First-principles data

RbCO2N4 (C2/c); r2SCAN; static dielectric constant κ 6.5
LiLa2HO3 (#71); r2SCAN; static dielectric constant κ 32.8
KNb3O8 (Cmcm); r2SCAN; static dielectric constant κ 16.5
gamma-magnesium orthosilicate; r2SCAN; static dielectric constant κ 7.5; vs experimental value: Mg2SiO4 (forsterite, Pnma): static permittivity 6.5 (ceramic, at 1 MHz)